* amorphous In-Ga-Zn-O (In:Ga:Zn = 1:1:2), In atom (bonded to 6 O; 3.66 Å from the defect) at interstitial H (charge -1; as H on metal; nearest metals Zn at 1.7 Å, Zn at 1.8 Å, Zn at 2.8 Å, Zn at 3.0 Å and In at 3.0 Å): LAK on r2SCAN geometries (remark: such values missed their lab check, which had only other elements; a learned potential made the glass; usually not the lowest form at this charge) ¹¹⁵In quadrupole coupling C_Q (eQV_zz/h) -258 MHz
* polar orthorhombic hafnium(IV) oxide (space group Pca2₁), O interstitial adjacent to an O interstitial, +1 charge state, S = 1/2, symmetry close to C1: HSE06 (remark: this charge is never the stable one; the electron may be partly the host's own) combined contribution of all hafnium atoms to the net spin magnetisation -0.01 electrons, combined contribution of all oxygen atoms to the net spin magnetisation 1.01 electrons